Calculated properties

compound; space group; system; method; result
Mg2Zn2SeTe3; R3m; uniaxial [11-20] strain of -2%; GW (G0W0 from r2SCAN); computed smallest direct gap 2.724 eV
LaRh2Ge2; I4/mmm; -; PBEsol+DMFT; "largest lasting moment of a d shell in the paramagnet 0.070 μB; largest instantaneous moment of a d shell 1.202 μB; mass enhancement of the quasiparticles 1.055"